[r²SCAN] one F atom replacing one O atom in a-InGaZnO4, in place of an O atom that had two Ga neighbors at 1.83 and 1.85 Å and one Zn neighbor at 1.96 Å (remark: a learned potential made the glass; not checked against measurements; one site in one model): reaction energy E_r for occupying the vacant O site from ½F2 (charge state going from 0 to +1, electron chemical potential at the CBM, negative if downhill) = -4.49 eV, reaction energy E_r for occupying the vacant O site from ½F2 (charge state going from +2 to +1, electron chemical potential at the CBM, negative if downhill) = -4.24 eV